Simulation summary

compound; system; theory; average distance between the defect N atom and 3 neighboring W atoms [Å]; average distance between the defect Cl atom and 3 neighboring W atoms [Å]
2H-tungsten(IV) selenide; Cl(Se)–N(Se) complex, 2H polytype, lattice parameters from experiment, C3v defect in the 0 charge state; hybrid DFT (HSE06); 1.988; 2.525